Simulation summary

When C diffusion along the Σ13 (510)[001] symmetric tilt grain boundary in fcc Cu is calculated with PBEsol (remark: the same calculation in r2SCAN missed its lab check), the segregation energy referenced to the solute's lowest-energy site in bulk Cu (negative values favor segregation) is -0.99 eV.